First-principles data

MgPd2Cd [Fm-3m] (on the lattice of MgPd2Cu) was studied in DFT (LDA), where its density of states within about 0.2 eV of the Fermi level equals 0.368 states/eV per atom and its mean Fermi velocity equals 8.127 10⁵ m/s.